DFT results

Q: What does PBEsol+DMFT give for a (101) film of Mg2Pt4Pd2B (about 9 Å thick ({111} on the underlying cubic axes), with Hg for the outermost Mg)?
A: The largest lasting moment of a d shell in the paramagnet is 0.014 μB, the largest instantaneous moment of a d shell is 0.661 μB and the mass enhancement of the quasiparticles is 1.003.